{"formula": "bare Co(0001)", "case": "surface Co atom (bonded to 9 Co, and to N of the adsorbate; 0.2 Å above the adsorbate-free surface's top heavy atom; one of 2 alike) beside intact adsorbed benzotriazole, coverage 1.19 per nm²", "xc": "r²SCAN+rVV10", "shortest Co-Co bond distance [Å]": 2.43, "largest bonded Co–Co distance [Å]": 2.53, "Co–N bond length to the adsorbate [Å]": 2.08}
{"formula": "monolayer NbOClI of NbOI2 type, Cl-top and I-bottom", "case": "paraelectric phase, fully relaxed", "xc": "PBEsol", "remark": "not checked against measurements", "E_rel (reference: polar structure) [meV per 8-atom cell]": 4.07}
{"formula": "gaseous COBr", "case": "name: bromooxocarbon", "xc": "binary-encounter-Bethe (BEB) theory on G0W0 levels//ωB97X-D3(BJ)", "remark": "not checked against measurements", "peak position of the electron-impact ionization cross section [eV]": 74}
{"formula": "amorphous In-Ga-Zn oxide (In:Ga:Zn = 2:1:3)", "case": "O atom (bonded to 2 In and 2 Zn at 1.97 to 2.19 Å), defect-free, quenched sample 6", "xc": "r²SCAN with semicore states", "remark": "such values missed their lab check; a learned potential made the glass", "¹⁷O quadrupolar coupling constant C_Q [MHz]": 3.72}
{"formula": "In vacancy near the interface of Al2O3 on In-terminated InP(001)", "case": "d = 1.2 Å from interface 1 on the InP side, upper InP (001) face with cation termination contacting Al2O3, 2×O + 2×P coordination", "xc": "TASK", "remark": "one site in one model; shallow levels aren't counted; the defect moves or rebonds away from this site; includes a wider rearrangement of the stack; a charge may be bound only by the small cell", "most stable defect charge state with the Fermi energy at the valence-band maximum of InP [e]": 3, "equilibrium charge state with EF at the conduction band edge of InP [e]": -3}
{"formula": "atomic N adsorbed on bare diamond(100), with symmetric dimers (2×1)", "case": "at an adsorbate coverage of 0.99 per square nanometre", "xc": "rev-vdW-DF2//r²SCAN+rVV10", "remark": "the same calculation in r2SCAN+rVV10 missed its lab check", "E_ads (negative for stable adsorption) [eV]": -4.02, "adsorption energy referenced to half a gas-phase N2 molecule [eV]": 1.14}
{"formula": "clean C54 TiSi2(001) surface", "case": "Cl atom (in Cl3Mo; bonded to Mo) of reacted MoCl5 (split into Cl3Mo (on Si and Ti) and 2 × Cl (on Ti)), surface concentration Γ = 0.64 nm⁻²", "xc": "r²SCAN ΔSCF on r²SCAN+rVV10 geometries", "remark": "not checked against measurements; the thin slab distorts; the surface is metastable, as it has a lower form; may be in another magnetic state; other products may be lower", "BE(Cl 2p3/2) + Φ(adsorbate-free surface) − BE(Cl 2p3/2, Cl bonded to H in HCl gas) [eV]": -6.38, "Cl 2p3/2 BE shift, initial-state part (adsorbate-free surface WF added, reference: Cl bonded to H in gas-phase HCl) [eV]": -2.25, "Cl 2p3/2 BE shift due to final-state effects, referenced to Cl bound to H in HCl vapor (WF of the adsorbate-free surface added to the BE) [eV]": -4.13}
{"formula": "amorphous In-Ga-Zn-O (In:Ga:Zn = 10:1:1)", "case": "O atom (bonded to 3 In and 1 Zn; 3.05 Å from the defect) at an O vacancy with one H 2.7 Å away (charge -1; as H on metal; the missing O was bonded to 3 In; the metals nearest to the vacant site are Ga at 1.6 Å, In at 2.1 Å, In at 2.1 Å, In at 2.2 Å and In at 3.9 Å)", "xc": "r2SCAN", "remark": "such values missed their lab check; a learned potential made the glass; it may ionize in a larger cell; metals trap two of the electrons, and in HSE06 such forms are almost never as stable as charge +1", "¹⁷O quadrupolar coupling constant C_Q [MHz]": 2.21, "asymmetry parameter η of the electric field gradient tensor": 0.37}